{"formula": "NaMoSiO₅", "sg": "C2/c, No. 15", "xc": "r2SCAN+U shifted to the HSE06 gap", "direct absorption at 589 nm [per μm]": 6.0}
{"formula": "FeCoRh₆", "sg": "P4/mmm, No. 123", "xc": "r2SCAN with spin–orbit coupling", "magnetic anisotropy constant [MJ/m³]": 0.25, "magnetic anisotropy energy [meV per magnetic atom]": 0.084, "magnetic anisotropy field [T]": 0.72, "magnetic hardness parameter": 0.64, "bound on the energy product [kJ/m³]": 155}
{"formula": "Ca₃Rh₈B₆", "sg": "Fmmm, No. 69", "case": "mobile electrons", "xc": "r2SCAN with spin–orbit coupling", "remark": "The undoped crystal's own electrons and holes change the coefficient by 10 μV/K or more up to 10²¹ per cm³ at 300 K, up to 10²¹ at 600 K and up to 10²¹ at 900 K, and the second set's often at heavier doping and lower temperature too. Those values, of which some even have their sign reversed, hang on the overlap, and on giving electrons and holes the same relaxation time. r2SCAN can close a real gap", "Seebeck coefficient at 900 K (doping 1e+21 per cm³) [μV/K]": 3}
{"formula": "Ba3Pt2ZrO9", "sg": "P63/mmc", "case": "holes", "xc": "HSE06 with spin–orbit coupling", "Seebeck coefficient at 300 K (doping 1e+21 per cm³) [μV/K]": 138}
{"formula": "Zr₅Ti₇O₂₄", "sg": "Pc, No. 7", "case": "Nb-on-Ti substitution, on the 2a site, fractional coordinates 0.35, 0.08, 0.75", "xc": "DD-RSH-CAM", "remark": "further charges may be stable", "transition level below conduction band (+1/0) [eV]": 1.39}
{"formula": "Cs₃K₂IrO₆", "sg": "C2/m, No. 12", "xc": "r²SCAN", "quadrupole coupling size (Ir) [MHz]": 213, "highest NQR line (Ir) [MHz]": 110}
{"formula": "Hf₃O₃N₂", "sg": "Cm, No. 8", "case": "O vacancy, 2a site (0.81, 0, 0.32), most favorable growth conditions for the defect", "xc": "r2SCAN with HSE06 band edges", "remark": "further charges may be stable", "formation energy with Fermi level in mid gap [eV]": 1.50}
{"formula": "Rb₄HgP₂S₈", "sg": "P1̄, No. 2", "xc": "r2SCAN+rVV10", "field gradient Vzz (Hg) [×10²¹ V/m²]": -70.0, "field gradient's asymmetry (Hg)": 0.24, "quadrupole coupling size (Hg) [MHz]": 655, "highest NQR line (Hg) [MHz]": 331}